With r2SCAN+rVV10, we obtain for the band of the wag of CH2 bonded to C and Ru (the higher in wavenumber of 2 such; one mode per cell) at the reacting site after the step O-H* + Ru(EtCp)(dmpd) → O-Ru(dmpd)* + EtCpH (dmpd = 2,4-dimethylpentadienyl) on Q³ α-cristobalite SiO2(101) surface (4.9 SiOH nm⁻²) (cell area 1.6 nm²) (remark: the product may have lower forms) an assigned motion's contribution to the vibrational band of 48 %.